Computed values

- Sc2InAuO6 in P-1: SOGGA11 (remark: doubtful: it includes the strain energy of another functional's geometry) mixing energy relative to Sc3AuO6 and In3AuO6 in the P-1 structure 3.554 meV/atom